[r2SCAN] Fe11Ti5O24 (space group P1): energy of formation = -2.23 eV/atom